With DFT (r2SCAN), we obtain for HgPd6Ti (space group P4/mmm) a real permittivity ε′ at 633 nm of 3.6 and an absorptive part ε_2 of the complex permittivity for 633 nm light of 42.

Calculations on Bi2MgO5 (space group Cmcm) with DFT (r2SCAN) yield an elastic stiffness C11 of 217 GPa, an elastic stiffness C12 of 76.8 GPa, an elastic stiffness C13 of 62.9 GPa, an elastic stiffness C22 of 150 GPa, an elastic stiffness C23 of 72.0 GPa and an elastic stiffness C33 of 172 GPa.

Calculations on AcCs3Sb2Te6 (space group C2/m) with r²SCAN+rVV10 yield a V/N of 41.2 Å³/atom.

Calculations on Ca2GdTaO6 (space group Pc) with DFT (r2SCAN) yield an electron DOS effective mass of 2.8 m₀, an effective conduction band density of states (300 K) of 1.2e+20 per cm³, an E(next same-spin CB) − E(lowest CB) of 0.03 eV, an energy separation to the opposite-spin conduction band minimum of 0.27 eV, a hole effective mass of 7.1 m₀ and a valence band DOS mass of 8.5 m₀.

Measurements on Sr2GdCu2RuO8 (P4/mmm) find an ordered moment of 7 μB (for Gd, along c). With r²SCAN+U, we obtain for Sr2GdCu2RuO8 (space group P4/mbm) a largest magnetic moment from the spin density integrated over an atomic sphere of 6.89 μB, an average spin splitting within 1 eV below the valence band maximum of 0.009 eV and an avg. spin splitting (CBM to CBM + 1 eV) of 0.033 eV.

Calculations on Dy3Ag4Sn4 (space group Immm) with DFT (r2SCAN) yield a free-carrier plasma frequency of 2.96 eV, a √⟨v_F²⟩ of 6.21 ×10⁵ m/s, a figure of merit ρ_0λ of 37.7 ×10⁻¹⁶ Ω m², a lowest plasma frequency ω_p of 2.15 eV, a maximum plasma energy ħω_p of 3.68 eV and a resistivity–mean free path product along the best axis of 27.0 ×10⁻¹⁶ Ω m².

Calculations on GaMg2Si (space group Amm2) with DFT (r2SCAN) yield a Ga 4s PDOS at E_F (states/eV/Ga atom) of 0.036, a Ga 4p PDOS at E_F (states/eV/Ga atom) of 0.25 and a Si 3p PDOS at E_F (states/eV/Si atom) of 0.21.

With DFT (r2SCAN), we obtain for Na2O7P2Yb (space group P-1) a r²SCAN bandgap excluding SOC of 0.08 eV.